Task: estimate the transition-state theory on HSE06-D3(BJ)//r2SCAN+rVV10 result for the reaction [C4H12NSi]* + Ru(acac)2(CO)2 → [C4H12NSi]Ru(acac)2(CO)* + CO (Ru(acac)2(CO)2 = bis(acetylacetonato)dicarbonylruthenium) at a full inhibitor layer of bis(dimethylamino)dimethylsilane (bound by SiMe2(NMe2)2 + H* → SiC4H12N* + C2H7N; 2.1 per nm²) on amorphous SiO2 with 4.1 OH per 100 Å² of surface (1.45 nm² periodic slab, gas held at 10 Pa) (remark: not checked against measurements; one patch of a glass that a learned potential made; the slab has a lower form; with estimated vibrations).
Answer: base-10 logarithm of the per-site net rate in s⁻¹ at 150 °C, assuming no competing reactions -21.4, base-10 logarithm of the per-site net rate in s⁻¹ at 250 °C, assuming no competing reactions -18.1 and base-10 logarithm of the per-site net rate in s⁻¹ at 350 °C, assuming no competing reactions -15.8

Q: What does transition-state theory on rev-vdW-DF2//r2SCAN+rVV10 give for the reaction [CH3O3S]* + MoCl5 → Cl* + [CH3O3S]MoCl4 at a full inhibitor layer of methanesulfonic acid (bound by MeSO3H + NH2* → CH3SO3* + NH3; 3.4 per nm²), less one molecule per cell, on a-Si3N4 slab terminated by NH2 (4.3 nm⁻²) and NH (4.3 nm⁻²) (1.16 nm² periodic slab, gas held at 10 Pa) (remark: not checked against measurements; from a constrained structure, not a true saddle; its edge-sharing tetrahedra may be unusually reactive; one patch of a glass that a learned potential made; the slab has a lower form; with estimated vibrations)?
A: The base-10 logarithm of the per-site net rate in s⁻¹ at 250 °C, assuming no competing reactions is -21.0, the base-10 logarithm of the per-site net rate in s⁻¹ at 400 °C, assuming no competing reactions is -16.8 and the base-10 logarithm of the per-site net rate in s⁻¹ at 550 °C, assuming no competing reactions is -14.1.

Q: What does transition-state theory on rev-vdW-DF2//r2SCAN+rVV10 give for the reaction [C6H6N]* + MoCp2H2 → H* + [C6H6N]MoH(C5H5)2 (MoCp2H2 = bis(cyclopentadienyl)dihydridomolybdenum) at a full inhibitor layer of aniline (bound by aniline + OH* → C6H6N* + H2O; 4.5 per nm²), less one molecule per cell, on amorphous Al2O3 with 7.2 OH per 100 Å² of surface (1.11 nm² periodic slab, gas held at 10 Pa) (remark: not checked against measurements; from a constrained structure, not a true saddle; one patch of a glass that a learned potential made; the slab has a lower form; with estimated vibrations)?
A: The base-10 logarithm of the per-site net rate in s⁻¹ at 150 °C, assuming no competing reactions is -29.3, the base-10 logarithm of the per-site net rate in s⁻¹ at 250 °C, assuming no competing reactions is -23.9 and the base-10 logarithm of the per-site net rate in s⁻¹ at 350 °C, assuming no competing reactions is -20.2.

Q: What does transition-state theory on optB88-vdW//r2SCAN+rVV10 give for the reaction C4H7O* + H2 → butanal + H* at a full inhibitor layer of butanal (bound by butanal → C4H7O* + ½ H2; 3.8 per nm²) on bare Ru(0001) surface (1.57 nm² periodic slab, gas held at 10 Pa) (remark: r2SCAN+rVV10 missed its lab check on layers' densities and losses; includes a rearrangement of the surface; the adsorbed molecule has a nearly broken bond; the loss may only thin the layer; with estimated vibrations)?
A: The base-10 logarithm of the per-site net rate in s⁻¹ at 150 °C, assuming no competing reactions is -2.0, the base-10 logarithm of the per-site net rate in s⁻¹ at 250 °C, assuming no competing reactions is 0.0, the base-10 logarithm of the per-site net rate in s⁻¹ at 350 °C, assuming no competing reactions is 1.3 and the base-10 logarithm of the per-site net rate in s⁻¹ at 450 °C, assuming no competing reactions is 2.1.